First-principles data

Sc2C [P-3m1], Au substituting for Sc, 1 in 18 by rev-vdW-DF2 => electronic DOS in a window of about ±0.4 eV centered on the Fermi energy 0.762 states/eV per atom
Ni2GaO4 [No. 141], Zn dopant on a Ga site, substituted fraction x = 1/4 by DFT (PBEsol) => electronic DOS in a window of about ±0.4 eV centered on the Fermi energy 0.473 states/eV per atom, spin polarization near EF 89.72 %, net magnetic moment of the simulation cell (spin only) 11 Bohr magnetons, largest on-site spin moment 1.094 Bohr magnetons
Fe2Ga2S5 [No. 194] by rVV10 (remark: not the ground state) => electronic DOS in a window of about ±0.4 eV centered on the Fermi energy 0.751 states/eV per atom, spin polarization near EF -47.75 %, largest on-site spin moment 2.983 Bohr magnetons
MgPt3 [No. 221] by r2SCAN meta-GGA => electronic DOS in a window of about ±0.4 eV centered on the Fermi energy 0.732 states/eV per atom
Sc4Ga3Si [No. 25], In dopant on a Si site, substituted fraction x = 1/4 by r2SCAN+SOC => electronic DOS in a window of about ±0.4 eV centered on the Fermi energy 0.681 states/eV per atom
TaFe4Zn [No. 216], Mo dopant on a Ta site, substituted fraction x = 1/4 by DFT (PBEsol) (remark: doubtful) => electronic DOS in a window of about ±0.4 eV centered on the Fermi energy 0.868 states/eV per atom, spin polarization near EF -10.97 %, net magnetic moment of the simulation cell (spin only) 22.53 Bohr magnetons, largest on-site spin moment 1.561 Bohr magnetons
MgAg3Ga3 [No. 148], neutral interstitial C, 28-atom simulation cell by HSE06 hybrid DFT => electronic DOS in a window of about ±0.4 eV centered on the Fermi energy 0.258 states/eV per atom
Hf2NbSb [P4/mmm] by BLYP => electronic DOS in a window of about ±0.4 eV centered on the Fermi energy 0.708 states/eV per atom
ordered Hf0.5Ti0.5As0.5P0.5 [No. 186], neutral As vacancy defect, 32-atom simulation cell by AM05 => electronic DOS in a window of about ±0.4 eV centered on the Fermi energy 0.437 states/eV per atom
Co2Pd2Ni3 [No. 160], Rh dopant on a Co site (next to 6 Co, 3 Ni and 3 Pd), dopant: Rh, 12.5% by DFT (PBEsol) => electronic DOS in a window of about ±0.4 eV centered on the Fermi energy 1.343 states/eV per atom, spin polarization near EF -56.95 %, net magnetic moment of the simulation cell (spin only) 23.61 Bohr magnetons, largest on-site spin moment 1.909 Bohr magnetons
ordered Sr0.5Ca0.5Ag [No. 51], neutral Ag vacancy defect (next to 2 Ag, 6 Ca and 1 Sr), 32-atom simulation cell by DFT-LDA => electronic DOS in a window of about ±0.4 eV centered on the Fermi energy 0.572 states/eV per atom
Zr2AuAg [No. 139] by HISS => electronic DOS in a window of about ±0.4 eV centered on the Fermi energy 0.878 states/eV per atom
AuCu3 [No. 139], neutral Au vacancy defect, 32-atom simulation cell by HSE06 hybrid DFT => electronic DOS in a window of about ±0.4 eV centered on the Fermi energy 0.240 states/eV per atom
Au3Ag7Sn [No. 156] by HSE06 hybrid DFT => electronic DOS in a window of about ±0.4 eV centered on the Fermi energy 0.240 states/eV per atom
CaPtPdGa2 [No. 119], Sn dopant on a Ga site, substituted fraction x = 1/10 by DFT (PBEsol) => electronic DOS in a window of about ±0.4 eV centered on the Fermi energy 0.446 states/eV per atom
ScFeCo2C [No. 123], Al dopant on a Co site, substituted fraction x = 1/12 by HISS => electronic DOS in a window of about ±0.4 eV centered on the Fermi energy 0.150 states/eV per atom, spin polarization near EF -15.16 %, net magnetic moment of the simulation cell (spin only) 29.32 Bohr magnetons, largest on-site spin moment 2.553 Bohr magnetons
NiCu6Zn [No. 123], Pt dopant on a Cu site (site 1 of 2), substituted fraction x = 1/24 by r2SCAN meta-GGA => electronic DOS in a window of about ±0.4 eV centered on the Fermi energy 0.371 states/eV per atom
Sc6IrTeSe [No. 190] by DFT (PBEsol) => electronic DOS in a window of about ±0.4 eV centered on the Fermi energy 1.024 states/eV per atom, mixing energy relative to Sc6IrTe2 and Sc6IrSe2 in the P-62m structure 10.91 meV atom⁻¹
delta-Al3Ni2, Cr dopant on an Al site (6-fold site), substituted fraction x = 1/18 by r2SCAN meta-GGA => electronic DOS in a window of about ±0.4 eV centered on the Fermi energy 0.341 states/eV per atom, spin polarization near EF 15.68 %, net magnetic moment of the simulation cell (spin only) 3.5 Bohr magnetons, largest on-site spin moment 3.162 Bohr magnetons
Y3NiAl3 [No. 2] by optB88-vdW => electronic DOS in a window of about ±0.4 eV centered on the Fermi energy 0.919 states/eV per atom
W2TiMoTe8 [P3m1], Ta substituting for W (site 1 of 2), 1 in 6 by rev-vdW-DF2 => electronic DOS in a window of about ±0.4 eV centered on the Fermi energy 0.381 states/eV per atom
SrZn2In [R3m], neutral B interstitial, 32-atom cell by r2SCAN+D3(BJ)-ATM => electronic DOS in a window of about ±0.4 eV centered on the Fermi energy 0.432 states/eV per atom
Ag7In [No. 225], Sn dopant on an In site, substituted fraction x = 1/4 by HSE06 hybrid DFT => electronic DOS in a window of about ±0.4 eV centered on the Fermi energy 0.201 states/eV per atom
Pt3Ge2 [No. 63], Re dopant on a Pt site (10-fold site), dopant: Re, 5.56% by r2SCAN meta-GGA => electronic DOS in a window of about ±0.4 eV centered on the Fermi energy 0.408 states/eV per atom
nickel disilicide (NiSi2) [No. 225] by DFT-LDA => electronic DOS in a window of about ±0.4 eV centered on the Fermi energy 0.289 states/eV per atom
MgScPd4Ga2 [No. 123], Co dopant on a Pd site, substituted fraction x = 1/16 by r2SCAN meta-GGA => electronic DOS in a window of about ±0.4 eV centered on the Fermi energy 0.434 states/eV per atom, spin polarization near EF -2.83 %, net magnetic moment of the simulation cell (spin only) 1.788 Bohr magnetons, largest on-site spin moment 1.684 Bohr magnetons
Y4ZnSe3 [No. 139], Cl dopant on a Se site (site 1 of 2), substituted fraction x = 1/12 by DFT (PBEsol) => electronic DOS in a window of about ±0.4 eV centered on the Fermi energy 0.456 states/eV per atom
AgGa2Se4 [No. 111], Au dopant on an Ag site, substituted fraction x = 1/4 by DFT-LDA => electronic DOS in a window of about ±0.4 eV centered on the Fermi energy 0.426 states/eV per atom
HfNb2Sb [No. 63], Sn dopant on a Sb site, dopant: Sn, 12.5% by r2SCAN meta-GGA => electronic DOS in a window of about ±0.4 eV centered on the Fermi energy 0.679 states/eV per atom
WPdNi4 [No. 216], neutral W vacancy defect, 24-atom simulation cell by r2SCAN meta-GGA => electronic DOS in a window of about ±0.4 eV centered on the Fermi energy 0.979 states/eV per atom
HfPt4In [No. 11], neutral In-on-Hf antisite defect, 24-atom simulation cell by SOGGA11 => electronic DOS in a window of about ±0.4 eV centered on the Fermi energy 0.437 states/eV per atom
PdCo7Si2Ge2 [No. 6], neutral interstitial B, 24-atom simulation cell by DFT (PBEsol) => electronic DOS in a window of about ±0.4 eV centered on the Fermi energy 0.836 states/eV per atom, spin polarization near EF -17.58 %, net magnetic moment of the simulation cell (spin only) 4.893 Bohr magnetons, largest on-site spin moment 0.593 Bohr magnetons